Calculated properties

Crystal & Case & Functional & Remark & NQCC C_Q for Ga-71 [MHz] \\
\hline
amorphous InGaZnO4 (cooled at 270 K/ps) & Ga atom (bonded to 5 O; to 4 O without the defect; 2.47 Å from the defect) at interstitial H (charge +1; as a hydroxyl; nearest metals Ga at 2.3 Å, Ga at 2.5 Å, In at 3.2 Å, Ga at 3.4 Å and In at 3.5 Å) & LAK on r2SCAN geometries & such values missed their lab check; a learned potential made the glass; includes a lasting rearrangement of the glass & 20.1 \\